First-principles data

Compound, Symmetry, Theory, Volume per atom [A^3/atom]
Eu2Cu2SiGe, P-6m2, PBEsol+U, 21.4